{"formula": "amorphous InGaZnO4 (a-InGaZnO4)", "case": "Ga atom (bonded to 5 O; 3.96 Å from the defect) at an O vacancy holding one H (charge +1; as H on metal; the missing O was bonded to 2 In, 1 Ga and 1 Zn; nearest metals Ga at 1.7 Å, In at 2.4 Å, Zn at 2.6 Å, In at 2.8 Å and Zn at 3.2 Å)", "xc": "r2SCAN", "remark": "not checked against measurements; a learned potential made the glass; without the cell's charged background, about 0.2 eV higher per unit of positive charge; with the core hole its sign may differ", "initial-state Ga 1s binding-energy shift (relative to its element's mean in the defect-free film) [eV]": 0.10, "initial-state Ga 1s binding-energy shift (relative to the same atom without the defect) [eV]": -0.03}